Al1 Rb6 Sb3 in P2₁/m, monoclinic was studied in HISS, where its theoretical widest gap near the Fermi level equals 1.064 eV and its theoretical gap between filled and empty levels equals 1.064 eV.